B3LYP-D4/C-PCM with no outer waters predicts that the dication [Hg(C2H3N3)2(H2O)3]²⁺ in water (distorted square pyramidal, singlet, ligand bound by 2 ring N, protonated at ring N ×2; ligand, in any protonation state: 1,2,4-triazole) (remark: a structure keeps a stray imaginary mode) has a shortest bond length from Hg to the ligand's ring N of 2.091 Å, a longest bond length from Hg to the ligand's ring N of 2.102 Å, a d_min(Hg–OH2) of 2.596 angstrom and a length of the longest mercury–water bond of 2.789 angstrom.